DFT results

Crystal & Space group & Case & Theory & Result \\
\hline
L12 TaIr3 & Pm-3m & neutral Ir vacancy, 32-atom cell & DFT-PBEsol & DOS within ~0.4 eV of E$_{F}$ 0.483 states/eV per atom \\
orthorhombic GaBP$_{2}$ & Pmc2$_{1}$, no. 26 & - & DFT-PBEsol & formation energy -0.26 eV/atom \\
rhombohedral Ba$_{2}$SrPt$_{3}$Sb$_{3}$ & R32, no. 155 & - & DFT-PBE & formation energy -0.88 eV/atom \\
trigonal HfSSe & P3m1, no. 156 & - & DFT-HSE06 & calculated electronic band gap 1.24 eV \\